Within DFT-r2SCAN, Si$_{B}$ in h-boron nitride (at the measured lattice, charge +1, atom: B with 3 N at 1.43 to 1.53 Å, 2.7 Å from the defect) is found to have a Bader charge of B (ground state) of 2.21 e and a change in the Bader charge of B (from the perfect crystal) of -0.01 e.